DFT results

At the LAK ΔSCF on r2SCAN geometries level, a Zn atom (neighbours O at 1.85 and 1.96 Å; H at 1.55 Å; nearest metal In at 3.24 Å; 1.55 Å from the defect) at interstitial H (charge -1; as H on metal; nearest metals Zn at 1.6 Å, In at 2.5 Å, Zn at 2.7 Å, Zn at 3.0 Å and In at 3.1 Å) in InGaZnO4 in a low-density amorphous state at 4.75 g/cm³ (remark: not checked against measurements; a learned potential made the glass; usually not the lowest form at this charge; includes a lasting rearrangement of the glass; without the cell's charged background, about 0.2 eV higher per unit of positive charge) shows a Zn 2p XPS binding energy shift vs. the mean over Zn atoms in the defect-free film of 0.70 eV.